Calculated properties

BaVF₆ [R-3m]; GGA-PBEsol; lowest q = 0 optical phonon frequency ν_opt (minus sign if imaginary) 19.80 1/cm
Pt₂Ni₃ [I4/mmm], (101) slab, d_slab = 7.9 Å; r2SCAN meta-GGA; N(E) within ~0.2 eV of EF 0.979 states/eV per atom; spin polarization near the Fermi level -52.24 %; maximum site-projected spin moment 1.048 Bohr magnetons
NbCo₂Ni [R-3m]; r2SCAN meta-GGA (remark: doubtful); elastic tensor component C44 105.2 GPa; Poisson's ratio (Voigt–Reuss–Hill average) 0.286; polycrystalline P-wave velocity 6.341 km s⁻¹; S-wave velocity of the polycrystalline material 3.472 km s⁻¹; θD^el 505.1 K
WMo₂VSe₈ [Pmm2], neutral antisite W on the Se sublattice (next to 2 Mo and 1 V), vs. pure elements, 24 atoms/cell; r²SCAN-L (remark: doubtful: it includes the strain energy of another functional's geometry); E_form 3.99 eV
Cu₄Si₂Se₅S [Cm]; HSE06 hybrid DFT; mean interatomic distance between sulfur and its 4 nearest neighbouring atoms 2.289 Å; mean interatomic distance between selenium and its 4 nearest neighbouring atoms 2.390 Å
SrNi₂Ge [P6₃/mmc], neutral antisite Ni on the Ge sublattice, 32 atoms/cell; DFT-LDA; N(E) within ~0.4 eV of EF 0.672 states/eV per atom
Zn₄Hg₄SeSTe₆ [Cm]; GGA-PBEsol; formation enthalpy -0.28 eV atom⁻¹
C₃NH₅Br [P-1], two-dimensional structure, 1 layer thick; r²SCAN+rVV10; calculated direct gap Eg,dir 4.228 eV